Compound & System & Theory & Remark & Result \\
\hline
α-cristobalite SiO$_{2}$ cut along the (101) plane and hydroxylated to 4.9 Q³ Si–OH groups per nm² & etch step (*O)3Si(OCH3) + HF(g) → (*O)3SiF + CH3OH(g) (HF replacing OCH3), 1.63 nm² supercell & HSE06-D3(BJ)//r²SCAN+rVV10 with a CCSD(T) cluster correction & r2SCAN+rVV10 missed its lab check on barriers & activation barrier (from the adsorbed state) 1.29 eV; transition-state energy (relative to the separated reactants) 0.63 eV; reverse barrier (from the adsorbed products) 1.49 eV \\
clean Si(001)-2x1, rebonded SB-stepped & reaction SiH2(g) → SiH2* (addition to dangling bonds; the Si atom bridges the two sites) at two neighbouring rebonded atoms at a step's foot (bare Si and bare Si), surface cell area 4.73 nm² & r²SCAN+rVV10 & this method missed its lab check on barriers; no saddle was found; the steps were kept buckled, though a level form with spins is lower in some methods & activation barrier (from the start of the path) 0.00 eV \\